Computed values

HSE run on BaMnP (P4/nmm, #129) (remark: doubtful: it relaxed to a cell whose proportions differ from the given one's by over 8%) finished: volume = 29.1 Å³ per atom
r²SCAN run on ZrCdAg2 (I-4m2, #119) finished: formation energy = -0.03 eV per atom
PET-OMat-S+D3(BJ) (machine-learned potential) run on PbMg4Se5 (Imm2) (remark: without LO-TO splitting) finished: highest zone-center phonon frequency = 311 cm⁻¹
GFN1-xTB (tight binding) run on Si5C (P-6m2) finished: volume = 18.3 Å³ per atom
rev-vdW-DF2 run on In3Al2P5 (I-4m2) finished: mean electron effective mass = 0.11 electron masses
HSE run on Sr5Mg (P-6m2) finished: volume = 52.2 Å³ per atom
SevenNet-0 (machine-learned potential) run on Ta3Nb3Ir2 (Pmm2) finished: lowest optical phonon at the zone centre (negative if imaginary) = 77.13 cm⁻¹
r²SCAN run on wurtzite SiGe (P63mc), at 6 GPa finished: change in volume = -5.998 %